Relaxed structures from a DFT study of an ordered monolayer of the phosphonic acid C8H19O3P (R-PO(OH)2 → RPO3H* + H*, R = octyl, H* on a surface anion) on bare tetragonal SrTiO3(001), TiO2-ended

They can include metastable forms, forms that only their symmetry keeps from distorting, and reference structures, such as a clean host or a free molecule. Many lattices were held, and may come from another functional. Learned potentials proposed many of the starting structures, and made any amorphous part.

A slab (24 C, 57 H, 41 O, 3 P, 8 Sr and 12 Ti atoms), relaxed in rev-vdW-DF2 with the first 20 atoms held:
145
Lattice="5.5023 0 0 0 11.0046 0 0 0 42" pbc="T T F"
O 1.368 1.44 1.019
O 4.113 1.425 1.011
O 1.376 4.192 1.007
O 4.133 4.176 1
O 1.368 6.943 1.019
O 4.113 6.927 1.011
O 1.376 9.694 1.007
O 4.133 9.678 1
Ti 2.747 2.672 1.094
Ti 5.495 5.42 1.092
Ti 2.747 8.175 1.094
Ti 5.495 10.922 1.092
Sr 5.501 2.709 2.84
Sr 2.739 5.46 2.839
Sr 5.501 8.211 2.84
Sr 2.739 10.963 2.839
O 5.492 0.015 2.94
O 2.755 2.787 2.94
O 5.492 5.518 2.94
O 2.755 8.289 2.94
O 4.068 1.315 4.823
O 4.063 6.835 4.839
O 1.309 1.446 4.887
Ti 2.732 2.708 4.945
O 4.188 4.089 4.942
Ti 5.48 5.479 4.929
O 1.316 6.957 4.861
Ti 2.739 8.201 4.937
Ti 5.471 10.983 4.929
O 1.432 4.194 4.985
O 4.176 9.577 4.951
O 1.43 9.698 4.992
Sr 2.724 0.001 6.823
Sr 5.437 2.68 6.831
Sr 2.727 5.485 6.831
Sr 5.483 8.267 6.821
O 5.435 0.119 6.895
O 2.874 2.61 6.861
O 5.477 5.705 6.868
O 2.801 8.111 6.931
O 1.283 4.014 8.411
O 1.522 1.258 8.73
O 4.015 4.307 8.7
O 1.3 9.509 8.681
O 4.053 9.8 8.679
Ti 2.584 2.74 8.849
Ti 5.462 5.333 8.779
Ti 2.765 8.431 8.883
Ti 0.013 10.961 8.874
O 1.836 6.638 8.974
O 4.622 7.159 8.998
O 4.325 1.634 9.082
H 5.152 7.603 9.72
H 2.102 6.237 9.833
H 4.727 2.084 9.931
O 0.426 5.075 10.742
O 2.156 3.116 10.772
O 0.071 10.895 10.815
O 2.901 8.337 10.864
O 5.187 2.708 11.255
P 0.819 3.699 11.384
H 4.386 5.565 11.418
O 5.346 7.872 11.498
H 2.106 1.595 11.627
O 3.573 6.061 11.741
P 3.873 7.63 11.83
H 0.57 8.809 12.19
P 0.649 11.002 12.221
O 1.998 0.817 12.259
O 1.03 9.603 12.773
H 3.981 0.219 12.996
H 4.82 1.74 13.129
C 1.212 3.994 13.128
H 2.056 4.703 13.157
C 4.927 0.668 13.345
H 1.585 3.027 13.513
C 3.575 8.157 13.526
H 3.372 9.238 13.454
H 4.604 3.955 13.667
H 5.349 5.553 13.767
H 1.527 7.46 13.806
C 0.026 4.482 13.972
H 4.55 8.044 14.035
C 2.477 7.494 14.363
H 2.755 6.45 14.59
C 5.112 0.401 14.84
H 5.235 10.324 15.028
H 2.982 0.458 15.17
H 0.528 0.892 15.215
H 3.782 2.012 15.394
H 2.087 9.347 15.376
C 0.238 4.282 15.476
C 3.889 0.929 15.596
H 0.407 3.207 15.684
C 2.307 8.299 15.655
H 1.161 4.803 15.795
H 3.629 4.287 15.946
H 4.41 5.864 16.109
H 0.247 7.8 16.092
H 3.278 8.324 16.191
C 4.554 4.784 16.302
C 1.225 7.812 16.613
H 1.427 6.768 16.919
C 3.914 0.699 17.104
H 3.966 10.617 17.316
H 1.775 0.85 17.363
H 4.835 1.141 17.532
H 2.635 2.381 17.548
H 0.941 9.745 17.534
C 2.69 1.302 17.793
C 4.693 4.565 17.809
C 1.129 8.702 17.854
H 4.824 3.486 18.018
H 2.573 4.597 18.241
H 0.115 5.059 18.168
H 4.57 8.263 18.346
H 3.36 6.175 18.367
H 2.113 8.715 18.364
C 3.495 5.099 18.595
C 0.053 8.284 18.854
H 0.243 7.248 19.193
C 2.669 1.129 19.311
H 0.533 1.343 19.541
H 2.683 0.051 19.563
H 3.594 1.556 19.745
H 1.427 2.857 19.675
H 5.277 10.242 19.715
C 1.453 1.789 19.962
C 3.615 4.923 20.11
C 5.476 9.213 20.066
H 3.755 3.851 20.344
H 4.532 5.433 20.461
H 1.481 4.943 20.566
H 3.412 8.771 20.609
H 0.963 9.247 20.562
H 2.259 6.54 20.66
C 2.404 5.466 20.867
C 4.41 8.802 21.079
C 1.434 1.662 21.484
H 4.614 7.8 21.49
H 1.424 0.603 21.792
H 0.547 2.148 21.921
H 2.327 2.131 21.931
H 4.358 9.509 21.923
H 2.514 5.347 21.956

A slab (24 C, 57 H, 41 O, 3 P, 8 Sr and 12 Ti atoms), relaxed in rev-vdW-DF2 with the first 20 atoms held:
145
Lattice="5.5023 0 0 0 11.0046 0 0 0 42" pbc="T T F"
O 1.368 1.44 1.019
O 4.113 1.425 1.011
O 1.376 4.192 1.007
O 4.133 4.176 1
O 1.368 6.943 1.019
O 4.113 6.927 1.011
O 1.376 9.694 1.007
O 4.133 9.678 1
Ti 2.747 2.672 1.094
Ti 5.495 5.42 1.092
Ti 2.747 8.175 1.094
Ti 5.495 10.922 1.092
Sr 5.501 2.709 2.84
Sr 2.739 5.46 2.839
Sr 5.501 8.211 2.84
Sr 2.739 10.963 2.839
O 5.492 0.015 2.94
O 2.755 2.787 2.94
O 5.492 5.518 2.94
O 2.755 8.289 2.94
O 4.065 1.326 4.835
O 4.059 6.829 4.835
O 1.319 1.454 4.934
Ti 2.757 2.702 4.931
O 4.186 4.079 4.879
Ti 5.491 5.462 4.927
O 1.304 6.951 4.92
Ti 2.753 8.197 4.95
O 4.176 9.586 4.898
Ti 5.474 10.96 4.934
O 1.435 4.197 4.988
O 1.421 9.704 4.977
Sr 5.47 2.678 6.81
Sr 2.787 5.475 6.813
Sr 5.48 8.234 6.827
Sr 2.71 10.962 6.827
O 5.385 0.097 6.896
O 2.933 2.71 6.895
O 5.36 5.591 6.875
O 2.858 8.21 6.884
O 1.245 4.027 8.432
O 1.519 1.269 8.684
O 1.608 6.758 8.689
O 1.245 9.516 8.684
Ti 2.59 2.67 8.832
Ti 0.214 5.495 8.798
O 3.974 9.835 8.753
Ti 2.651 8.321 8.897
Ti 5.428 10.899 8.878
O 3.9 4.522 8.954
O 4.493 7.206 8.969
O 4.339 1.713 9.077
H 3.452 4.923 9.733
H 4.999 7.705 9.673
H 4.75 2.153 9.928
O 2.175 3.12 10.76
O 0.515 5.14 10.771
O 0.06 10.974 10.815
O 2.76 8.21 10.86
O 5.198 2.786 11.253
P 0.863 3.736 11.388
O 5.251 7.988 11.42
H 4.579 5.627 11.496
H 2.118 1.61 11.638
O 3.69 6.026 11.773
P 3.821 7.618 11.812
P 0.636 0.037 12.221
H 0.506 8.86 12.152
O 2 0.834 12.271
O 0.992 9.629 12.752
H 3.978 0.269 13.01
H 4.822 1.79 13.126
C 1.272 4.004 13.133
H 2.136 4.69 13.164
C 4.926 0.719 13.349
H 3.345 9.25 13.412
H 1.62 3.025 13.512
C 3.541 8.168 13.501
H 4.669 4.003 13.685
H 5.439 5.589 13.771
H 1.493 7.497 13.819
C 0.101 4.517 13.982
H 4.523 8.059 13.999
C 2.451 7.528 14.364
H 2.723 6.485 14.603
C 5.116 0.46 14.845
H 5.231 10.383 15.039
H 2.988 0.534 15.184
H 0.538 0.946 15.214
H 3.799 2.085 15.391
H 2.093 9.401 15.353
C 0.311 4.329 15.487
C 3.9 1.003 15.602
C 2.304 8.354 15.645
H 0.474 3.255 15.705
H 1.237 4.847 15.804
H 3.702 4.343 15.953
H 4.483 5.922 16.089
H 0.243 7.884 16.104
H 3.28 8.375 16.171
C 4.627 4.846 16.302
C 1.224 7.892 16.619
H 1.418 6.851 16.935
C 3.93 0.785 17.112
H 3.975 10.705 17.333
H 1.793 0.959 17.374
H 4.856 1.225 17.533
H 0.965 9.84 17.516
H 2.668 2.482 17.554
C 2.714 1.403 17.802
C 4.764 4.652 17.812
C 1.146 8.799 17.848
H 4.894 3.576 18.039
H 2.643 4.697 18.243
H 0.187 5.15 18.165
H 3.436 6.273 18.349
H 4.587 8.38 18.353
H 2.133 8.81 18.352
C 3.567 5.2 18.591
C 0.071 8.4 18.857
H 0.257 7.367 19.208
C 2.693 1.234 19.32
H 2.697 0.157 19.574
H 0.561 1.476 19.552
H 1.474 2.977 19.691
H 5.314 10.371 19.695
H 3.624 1.653 19.751
C 1.487 1.908 19.974
C 3.687 5.04 20.107
C 0.001 9.344 20.058
H 3.823 3.97 20.353
H 4.604 5.55 20.455
H 1.552 5.069 20.565
H 2.333 6.665 20.64
H 3.434 8.925 20.6
H 0.989 9.374 20.556
C 2.476 5.594 20.859
C 4.431 8.954 21.072
C 1.467 1.775 21.495
H 4.625 7.955 21.495
H 1.451 0.715 21.799
H 2.364 2.236 21.944
H 0.584 2.265 21.935
H 2.587 5.487 21.95
H 4.382 9.67 21.908

A slab (24 C, 57 H, 41 O, 3 P, 8 Sr and 12 Ti atoms), relaxed in rev-vdW-DF2 with the first 20 atoms held:
145
Lattice="5.5023 0 0 0 11.0046 0 0 0 42" pbc="T T F"
O 1.368 1.44 1.019
O 4.113 1.425 1.011
O 1.376 4.192 1.007
O 4.133 4.176 1
O 1.368 6.943 1.019
O 4.113 6.927 1.011
O 1.376 9.694 1.007
O 4.133 9.678 1
Ti 2.747 2.672 1.094
Ti 5.495 5.42 1.092
Ti 2.747 8.175 1.094
Ti 5.495 10.922 1.092
Sr 5.501 2.709 2.84
Sr 2.739 5.46 2.839
Sr 5.501 8.211 2.84
Sr 2.739 10.963 2.839
O 5.492 0.015 2.94
O 2.755 2.787 2.94
O 5.492 5.518 2.94
O 2.755 8.289 2.94
O 4.069 6.828 4.822
O 4.053 1.314 4.858
O 1.29 1.446 4.885
O 4.164 4.069 4.945
Ti 5.466 5.472 4.942
O 1.332 6.961 4.912
Ti 2.749 8.228 4.926
O 4.209 9.583 4.91
Ti 5.488 10.988 4.92
Ti 2.731 2.699 4.955
O 1.425 4.19 4.955
O 1.451 9.711 4.987
Sr 5.464 2.787 6.827
Sr 2.701 5.501 6.786
Sr 5.484 8.175 6.784
O 5.431 0.115 6.919
O 2.756 2.607 6.908
O 5.441 5.611 6.851
O 2.931 8.215 6.885
Sr 2.78 10.978 6.87
O 1.259 9.488 8.423
O 4.003 4.336 8.62
O 1.254 4.02 8.666
O 1.505 6.739 8.69
Ti 2.642 8.113 8.832
Ti 0.151 10.905 8.824
O 4.612 1.681 8.927
Ti 2.712 2.988 8.894
Ti 5.406 5.523 8.91
O 1.793 1.125 9.024
O 4.304 7.137 8.985
O 3.917 9.961 9.051
H 5.045 2.086 9.728
H 2.162 0.803 9.906
H 3.611 10.338 9.93
H 4.891 7.834 10.361
O 0.526 10.511 10.726
O 2.89 2.902 10.805
O 5.5 5.369 10.801
O 2.15 8.477 10.775
O 5.167 8.193 11.273
O 3.167 0.452 11.378
P 0.892 9.175 11.376
O 5.164 2.045 11.505
P 3.603 1.855 11.738
H 1.97 6.854 11.684
H 0.144 2.836 12.015
P 0.489 5.283 12.27
O 1.821 6.157 12.379
O 0.79 3.887 12.745
H 3.787 5.529 12.965
H 4.621 7.062 13.094
C 1.151 9.366 13.138
H 2.006 10.057 13.237
C 4.722 5.992 13.32
H 3.221 3.47 13.381
C 3.366 2.379 13.455
H 1.473 8.377 13.51
H 4.517 9.325 13.563
H 5.248 10.928 13.667
H 1.296 1.777 13.752
C 5.419 9.864 13.906
H 4.341 2.221 13.951
C 2.245 1.788 14.31
H 2.483 0.744 14.578
C 4.872 5.753 14.825
H 4.971 4.671 15.03
H 2.739 5.856 15.134
H 0.293 6.231 15.207
H 1.91 3.684 15.259
H 3.568 7.4 15.335
C 0.074 9.677 15.418
C 2.1 2.641 15.575
C 3.652 6.317 15.557
H 0.232 8.603 15.64
H 3.454 9.683 15.843
H 0.988 10.196 15.763
H 4.229 0.262 15.989
H 0.025 2.213 16.01
H 3.069 2.654 16.115
C 4.371 10.191 16.205
C 0.998 2.213 16.54
H 1.169 1.173 16.875
C 3.665 6.115 17.07
H 3.691 5.032 17.301
H 1.529 6.32 17.321
H 0.743 4.173 17.414
H 4.594 6.544 17.494
H 2.423 7.834 17.487
C 2.454 6.757 17.747
C 4.488 10.002 17.718
C 0.913 3.134 17.758
H 4.61 8.926 17.95
H 2.363 10.058 18.13
H 5.411 10.497 18.078
H 3.162 0.628 18.229
H 4.345 2.735 18.245
H 1.895 3.143 18.273
C 3.286 10.561 18.481
C 5.327 2.751 18.759
H 5.5 1.718 19.116
C 2.426 6.605 19.267
H 2.423 5.53 19.532
H 0.294 6.861 19.484
H 5.07 4.726 19.588
H 1.214 8.358 19.615
H 3.358 7.023 19.698
C 1.22 7.292 19.908
C 5.252 3.7 19.956
C 3.394 10.415 20
H 3.523 9.347 20.257
H 4.312 10.924 20.347
H 1.256 10.465 20.439
H 2.05 1.05 20.511
H 3.176 3.291 20.485
H 0.733 3.726 20.461
C 2.182 10.984 20.737
C 4.17 3.318 20.964
H 4.358 2.319 21.392
C 1.19 7.172 21.43
H 1.159 6.115 21.743
H 4.118 4.037 21.797
H 2.283 10.882 21.83
H 2.088 7.626 21.881
H 0.309 7.676 21.859

A slab (8 C, 19 H, 19 O, 1 P, 4 Sr and 6 Ti atoms), relaxed in rev-vdW-DF2 with the first 10 atoms held:
57
Lattice="5.5023 0 0 0 5.5023 0 0 0 42" pbc="T T F"
O 1.368 1.44 1.019
O 4.113 1.425 1.011
O 1.376 4.192 1.007
O 4.133 4.176 1
Ti 2.747 2.672 1.094
Ti 5.495 5.42 1.092
Sr 5.501 2.709 2.84
Sr 2.739 5.46 2.839
O 5.492 0.015 2.94
O 2.755 2.787 2.94
O 1.296 4.067 4.787
O 1.405 1.33 4.899
Ti 2.765 2.762 4.943
O 4.051 4.19 4.917
Ti 0.046 5.474 4.935
O 4.154 1.43 5.044
Sr 2.774 0.015 6.823
Sr 0.036 2.78 6.817
O 2.556 2.91 6.884
O 0.162 5.319 6.886
O 4.154 1.405 8.394
O 1.39 1.307 8.734
O 4.057 4.136 8.718
Ti 0.001 0.167 8.827
Ti 2.922 2.747 8.832
O 1.291 4.041 9.396
H 0.68 3.437 9.873
O 4.964 0.386 10.731
O 3.163 2.23 10.758
H 2.193 4.96 10.806
P 3.723 0.966 11.433
O 2.598 5.367 11.623
H 0.569 2.255 12.357
H 4.846 3.435 12.86
C 4.231 1.366 13.103
C 5.305 2.466 13.127
H 4.631 0.43 13.531
H 3.345 1.648 13.696
H 2.22 3.631 13.776
C 0.484 2.543 14.494
H 0.994 4.65 14.517
C 1.506 3.672 14.621
H 0.987 1.575 14.688
H 5.222 2.647 15.288
H 4.018 4.699 15.297
H 2.773 0.225 16.016
H 2.775 2.649 16.042
C 2.26 3.626 15.951
C 3.282 4.748 16.122
H 0.286 0.318 16.819
H 1.534 3.66 16.787
C 4.021 4.707 17.46
C 5.029 0.343 17.619
H 4.527 1.323 17.566
H 4.54 3.735 17.559
H 3.283 4.744 18.282
H 0.055 0.29 18.584

A slab (8 C, 19 H, 19 O, 1 P, 4 Sr and 6 Ti atoms), relaxed in rev-vdW-DF2 with the first 10 atoms held:
57
Lattice="5.5023 0 0 0 5.5023 0 0 0 42" pbc="T T F"
O 1.368 1.44 1.019
O 4.113 1.425 1.011
O 1.376 4.192 1.007
O 4.133 4.176 1
Ti 2.747 2.672 1.094
Ti 5.495 5.42 1.092
Sr 5.501 2.709 2.84
Sr 2.739 5.46 2.839
O 5.492 0.015 2.94
O 2.755 2.787 2.94
O 4.196 4.067 4.795
O 4.093 1.333 4.911
Ti 2.728 2.763 4.942
O 1.442 4.187 4.909
Ti 5.443 5.474 4.939
O 1.344 1.427 5.04
Sr 2.721 0.015 6.824
Sr 5.457 2.779 6.817
O 2.931 2.916 6.884
O 5.342 5.315 6.888
O 1.341 1.407 8.396
O 4.111 1.309 8.721
O 1.441 4.144 8.733
Ti 5.499 0.172 8.834
Ti 2.576 2.752 8.828
O 4.208 4.045 9.397
H 4.812 3.434 9.874
O 2.36 2.217 10.733
O 0.518 0.415 10.758
H 3.29 4.945 10.803
P 1.783 0.973 11.433
O 2.884 5.351 11.621
H 0.477 3.313 12.367
H 4.81 2.073 12.861
C 1.382 1.477 13.104
C 0.272 2.541 13.132
H 2.315 1.885 13.531
H 1.109 0.587 13.697
H 4.592 4.946 13.792
C 0.186 3.212 14.504
H 3.58 3.711 14.529
C 4.554 4.228 14.634
H 1.151 3.718 14.706
H 3.492 1.213 15.314
H 0.082 2.441 15.291
C 4.597 4.977 15.967
H 0.066 0.002 16.054
C 3.463 0.483 16.146
H 2.49 5.464 16.058
H 2.366 2.973 16.826
H 4.576 4.249 16.801
C 3.515 1.234 17.476
H 1.394 1.717 17.625
H 4.483 1.765 17.555
C 2.369 2.232 17.643
H 3.5 0.504 18.307
H 2.44 2.782 18.595

A slab (8 C, 19 H, 19 O, 1 P, 4 Sr and 6 Ti atoms), relaxed in rev-vdW-DF2 with the first 10 atoms held:
57
Lattice="5.5023 0 0 0 5.5023 0 0 0 42" pbc="T T F"
O 1.368 1.44 1.019
O 4.113 1.425 1.011
O 1.376 4.192 1.007
O 4.133 4.176 1
Ti 2.747 2.672 1.094
Ti 5.495 5.42 1.092
Sr 5.501 2.709 2.84
Sr 2.739 5.46 2.839
O 5.492 0.015 2.94
O 2.755 2.787 2.94
O 1.442 1.304 4.842
O 1.312 4.052 4.804
Ti 0.009 0.04 4.947
Ti 2.709 2.797 4.932
O 4.181 1.417 5.004
O 4.068 4.163 4.992
Sr 2.745 0.069 6.807
Sr 5.48 2.843 6.821
O 2.522 2.758 6.91
O 0.217 5.41 6.87
O 4.285 1.429 8.421
O 3.993 4.218 8.646
Ti 5.318 0.034 8.835
Ti 2.722 2.854 8.86
O 1.642 1.01 8.975
O 1.206 3.814 9.136
H 2.118 0.53 9.686
H 0.566 3.2 10.596
O 3.299 2.37 10.703
O 5.042 0.446 10.77
P 4.545 1.773 11.39
O 0.203 2.835 11.475
H 2.217 0.512 12.39
H 3.47 4.86 12.871
C 3.003 0.322 13.144
C 4.063 1.436 13.083
H 3.658 2.38 13.488
H 4.96 1.176 13.671
H 0.614 4.641 13.824
C 2.351 0.238 14.524
H 1.857 3.63 14.554
H 1.845 1.202 14.733
C 1.338 4.603 14.662
H 3.131 0.134 15.302
H 4.357 3.537 15.355
C 0.596 4.644 15.999
H 0.07 0.112 16.091
H 0.11 2.537 16.093
C 5.091 3.51 16.182
H 1.33 4.621 16.828
H 2.6 2.419 16.88
C 4.347 3.563 17.517
H 3.819 4.532 17.599
H 3.861 1.442 17.664
C 3.349 2.419 17.689
H 5.082 3.546 18.343
H 2.808 2.489 18.646

A slab (16 C, 38 H, 54 O, 2 P, 12 Sr and 18 Ti atoms), relaxed in rev-vdW-DF2 with the first 30 atoms held:
140
Lattice="-5.5023 11.0046 0 -5.5023 -5.5023 0 0 0 42" pbc="T T F"
O -4.134 -4.062 1.019
O -6.871 -1.326 1
O -4.126 -1.311 1.007
O -1.369 -1.326 1
O -6.892 1.425 1.011
O -4.134 1.44 1.019
O -1.39 1.425 1.011
O -9.629 4.192 1.007
O -6.871 4.176 1
O -4.126 4.192 1.007
O -6.892 6.927 1.011
O -4.134 6.943 1.019
Ti -5.51 -0.082 1.092
Ti -8.258 2.672 1.094
Ti -2.755 2.672 1.094
Ti -5.51 5.42 1.092
Ti -8.258 8.175 1.094
Ti -5.51 10.922 1.092
Sr -5.503 -2.794 2.84
Sr -2.763 -0.042 2.839
Sr -5.503 2.709 2.84
Sr -8.266 5.46 2.839
Sr -2.763 5.46 2.839
Sr -5.503 8.211 2.84
O -2.747 -2.715 2.94
O -5.512 0.015 2.94
O -0.01 0.015 2.94
O -8.249 2.787 2.94
O -2.747 2.787 2.94
O -5.512 5.518 2.94
O -6.81 1.422 4.814
O -1.324 1.437 4.813
O -6.843 6.955 4.813
O -6.922 -1.316 4.907
O -1.441 -1.319 4.943
Ti -5.517 -0.009 4.881
O -4.082 1.323 4.924
O -6.936 4.18 4.917
O -9.582 6.849 4.89
O -4.085 6.834 4.898
Ti -8.242 8.225 4.879
O -4.176 -1.411 5.045
Ti -0.017 -0.003 4.965
Ti -8.243 2.712 4.955
Ti -2.733 2.717 4.963
O -9.668 4.084 5.012
O -4.183 4.099 5.015
Ti -5.525 5.492 4.96
Sr -5.502 2.769 6.845
Sr -8.264 5.487 6.827
Sr -2.769 5.488 6.831
Sr -5.48 8.249 6.843
Sr -5.522 -2.774 6.892
O -5.678 0.108 6.907
Sr -2.694 0.052 6.905
O -0.104 0.137 6.865
O -8.11 2.562 6.881
O -2.629 2.645 6.869
O -5.687 5.66 6.881
O -8.15 8.08 6.91
O -9.643 4.147 8.416
O -4.111 4.117 8.426
Ti -2.743 -2.659 8.716
O -4.129 -1.377 8.726
Ti -5.412 0.005 8.713
O -4.239 1.383 8.739
O -6.906 4.097 8.735
O -4.163 6.85 8.745
O -6.868 9.521 8.737
O -6.892 -1.384 8.825
Ti -8.35 2.961 8.847
O -9.635 6.867 8.824
Ti -5.467 -5.405 8.912
O -1.427 1.324 8.93
Ti -2.657 2.781 8.913
Ti -5.295 5.406 8.863
O -6.901 1.267 9.475
O -6.988 6.869 9.502
H -7.585 0.674 9.858
H -7.587 6.188 9.881
H -6.097 2.141 10.73
O -3.262 3.092 10.763
O -8.835 3.153 10.768
O -5.101 4.905 10.793
O -10.64 5.007 10.764
H -6.088 7.689 10.781
P -4.544 3.624 11.442
P -10.091 3.734 11.443
O -5.646 2.498 11.56
O -5.718 8.142 11.603
H -7.675 4.891 12.478
H -7.747 -0.576 12.576
H -8.882 6.168 12.73
H -3.56 6.071 12.887
C -4.119 3.991 13.145
C -9.621 4.164 13.118
C -8.499 5.216 13.14
C -3.098 5.134 13.248
H -3.715 3.062 13.582
H -9.286 3.23 13.601
H -5.05 4.233 13.687
H -5.013 10.018 13.659
H -6.083 6.327 13.927
H -6.233 0.779 14.106
H -7.33 7.496 14.346
H -7.528 1.896 14.529
C -7.959 5.434 14.554
C -8.082 -0.194 14.675
C -6.894 6.526 14.654
C -7.062 0.935 14.822
H -7.539 4.478 14.924
H -7.622 -1.144 15.009
H -8.796 5.678 15.236
H -3.432 5.487 15.359
H -4.453 7.594 15.494
H -4.636 2.004 15.726
H -5.735 8.727 15.939
H -5.941 3.134 16.107
C -6.312 6.646 16.064
C -6.506 1.048 16.242
C -5.276 7.758 16.217
H -5.854 5.678 16.349
C -5.486 2.172 16.416
H -6.037 0.086 16.525
H -7.135 6.812 16.786
H -7.342 1.197 16.952
H -8.341 3.376 17.073
H -3.055 3.243 17.346
H -9.652 4.472 17.554
C -4.69 7.862 17.626
H -4.35 4.393 17.738
C -4.96 2.302 17.846
C -9.183 3.499 17.773
H -4.208 6.902 17.89
C -3.923 3.413 18.004
H -4.522 1.336 18.157
H -5.513 7.998 18.352
H -5.811 2.486 18.528
H -8.769 3.547 18.791
H -3.552 3.48 19.038

A slab (16 C, 38 H, 54 O, 2 P, 12 Sr and 18 Ti atoms), relaxed in rev-vdW-DF2 with the first 30 atoms held:
140
Lattice="-5.5023 11.0046 0 -5.5023 -5.5023 0 0 0 42" pbc="T T F"
O -4.134 -4.062 1.019
O -6.871 -1.326 1
O -4.126 -1.311 1.007
O -1.369 -1.326 1
O -6.892 1.425 1.011
O -4.134 1.44 1.019
O -1.39 1.425 1.011
O -9.629 4.192 1.007
O -6.871 4.176 1
O -4.126 4.192 1.007
O -6.892 6.927 1.011
O -4.134 6.943 1.019
Ti -5.51 -0.082 1.092
Ti -8.258 2.672 1.094
Ti -2.755 2.672 1.094
Ti -5.51 5.42 1.092
Ti -8.258 8.175 1.094
Ti -5.51 10.922 1.092
Sr -5.503 -2.794 2.84
Sr -2.763 -0.042 2.839
Sr -5.503 2.709 2.84
Sr -8.266 5.46 2.839
Sr -2.763 5.46 2.839
Sr -5.503 8.211 2.84
O -2.747 -2.715 2.94
O -5.512 0.015 2.94
O -0.01 0.015 2.94
O -8.249 2.787 2.94
O -2.747 2.787 2.94
O -5.512 5.518 2.94
O -6.771 1.46 4.819
O -1.281 1.477 4.818
O -6.802 6.994 4.817
O -6.954 -1.281 4.905
O -1.473 -1.285 4.945
Ti -5.523 -0.013 4.88
O -4.046 1.291 4.926
O -6.967 4.214 4.916
O -9.543 6.814 4.888
O -4.05 6.801 4.897
Ti -8.246 8.222 4.878
O -4.205 -1.441 5.041
Ti -0.023 -0.004 4.965
Ti -8.247 2.71 4.954
Ti -2.739 2.713 4.964
O -9.696 4.054 5.011
O -4.21 4.071 5.015
Ti -5.53 5.49 4.958
Sr -8.269 5.482 6.832
Sr -2.774 5.486 6.831
Sr -5.485 8.247 6.848
Sr -5.527 -2.777 6.899
O -5.678 0.105 6.91
Sr -2.698 0.051 6.914
O -0.101 0.135 6.868
O -8.112 2.562 6.883
O -2.628 2.646 6.87
Sr -5.508 2.765 6.85
O -5.688 5.657 6.883
O -8.155 8.077 6.912
O -9.643 4.146 8.424
O -4.111 4.115 8.427
Ti -2.746 -2.662 8.718
O -4.129 -1.377 8.732
Ti -5.415 0.004 8.716
O -4.243 1.383 8.741
O -6.907 4.091 8.737
O -4.165 6.848 8.747
O -6.87 9.517 8.739
O -4.138 -4.137 8.834
O -6.892 -1.388 8.831
Ti -5.471 -5.408 8.917
O -1.432 1.319 8.932
Ti -2.661 2.781 8.915
Ti -8.352 2.957 8.85
Ti -5.299 5.405 8.859
O -6.901 1.264 9.486
O -6.99 6.862 9.498
H -7.587 0.67 9.864
H -7.588 6.181 9.877
H -6.098 2.143 10.749
O -8.838 3.148 10.774
O -3.267 3.094 10.766
O -5.11 4.906 10.788
O -10.647 4.999 10.77
H -6.091 7.679 10.779
P -4.547 3.631 11.443
P -10.098 3.725 11.446
O -5.647 2.506 11.577
O -5.723 8.13 11.602
H -7.689 4.885 12.505
H -7.702 -0.621 12.586
H -8.906 6.155 12.742
H -3.498 6.075 12.76
C -4.116 4.03 13.138
C -9.637 4.148 13.126
C -8.522 5.206 13.158
C -3.074 5.156 13.205
H -3.732 3.108 13.607
H -9.3 3.213 13.607
H -5.043 4.309 13.668
H -5.033 9.995 13.665
H -6.135 6.369 13.965
H -6.18 0.729 14.104
H -7.425 1.955 14.325
H -7.416 7.508 14.364
C -8.116 -0.079 14.637
C -7.998 5.435 14.577
C -7.041 1.003 14.743
C -6.959 6.552 14.682
H -7.561 4.488 14.954
H -7.725 -1.019 15.071
H -8.846 5.664 15.251
H -3.486 5.703 15.259
H -4.583 7.739 15.541
H -4.579 1.918 15.705
H -5.768 3.213 15.88
H -5.925 8.804 15.975
C -6.396 6.697 16.098
C -6.569 1.221 16.18
C -5.443 2.246 16.313
C -5.418 7.861 16.258
H -5.894 5.754 16.389
H -6.227 0.255 16.599
H -7.427 1.534 16.806
H -7.233 6.826 16.812
H -8.563 3.624 17.134
H -2.958 3.106 17.295
H -4.108 4.445 17.49
H -9.945 4.636 17.608
C -4.851 7.996 17.671
C -4.992 2.467 17.758
C -9.418 3.692 17.827
C -3.829 3.451 17.876
H -4.313 7.067 17.937
H -4.701 1.495 18.197
H -5.85 2.827 18.354
H -5.686 8.082 18.39
H -9.015 3.763 18.849
H -3.506 3.575 18.921
